First-principles data

formula & symmetry & case & functional & log10 of the H tracer diffusion coefficient (or its upper bound) at 600 K with 2% H vacancies, from MD with a universal interatomic potential [cm²/s] & base-10 logarithm of the hydrogen ion conductivity (or its upper limit) at 600 K with 2% vacancies on the hydrogen sublattice from molecular dynamics using a universal machine-learning potential [S/cm] & Arrhenius barrier E$_{act}$ for H diffusion at a vacancy fraction of 2% on H sites, by MD with a universal ML force field [eV] \\
\hline
hexagonal Ba$_{2}$CaH$_{6}$ & P$\bar{6}$2m & element: H, temperature: 600, vacancies: 2 & PET-MAD, by classical dynamics & -5.83 & -0.64 & 0.40 \\